Computed values

compound; space group; system; theory; result; measured
silver (Ag); -; slab model of the (0001) surface, about 7 Å thick, with palladium in place of the outermost silver; DFT-PBE; DOS within ~0.2 eV of E_F 0.881 states/eV per atom; -
CoPtSi2(100); No. 31; slab thickness = 6.8 Å; DFT-PBEsol; DOS within ~0.2 eV of E_F 0.567 states/eV per atom; -
PdSi; Pmmn; (001) surface, 10.0 Å film; r2SCAN+rVV10; DOS within ~0.2 eV of E_F 0.199 states/eV per atom; -
CuIr2(101); No. 140; slab thickness = 3.5 Å; RPBE; DOS within ~0.2 eV of E_F 1.028 states/eV per atom; -
PtCu5; C2/m; (100) surface, 20.9 Å film; DFT-PBEsol; DOS within ~0.2 eV of E_F 0.349 states/eV per atom; -
MoRu(11-20); No. 187; slab thickness = 8.2 Å; DFT-PBE; DOS within ~0.2 eV of E_F 0.973 states/eV per atom; -
zirconium carbide (ZrC); -; slab model of the (001) surface, thickness: approx. 9 Å; DFT-PBE; DOS within ~0.2 eV of E_F 0.173 states/eV per atom; -
monoclinic Cr3Se4; No. 12; -; DFT-PBEsol; "DOS within ~0.2 eV of E_F 0.305 states/eV per atom; spin polarisation of the electronic states near the Fermi level 94.75 %; largest on-site spin moment 3.431 Bohr magnetons"; ordered moment = 4 μB (for Cr, 4.2 K, Cr I site)
ordered Ta0.5Nb0.5S2; No. 10; 2D sheet, 2 layers thick; RPBE; DOS within ~0.2 eV of E_F 0.512 states/eV per atom; -
S4TaW; No. 8; 2D sheet, 2 layers thick; DFT (r2SCAN); DOS within ~0.2 eV of E_F 0.372 states/eV per atom; -
niobium nitride (NbN); -; slab model of the (11-20) surface, about 9 Å thick, with tantalum in place of the outermost niobium; DFT (LDA); DOS within ~0.2 eV of E_F 0.555 states/eV per atom; -
Pt2Ga3; -; (0001) film, about 10 Å thick, with Ge for the outermost Ga; WC; DOS within ~0.2 eV of E_F 0.475 states/eV per atom; -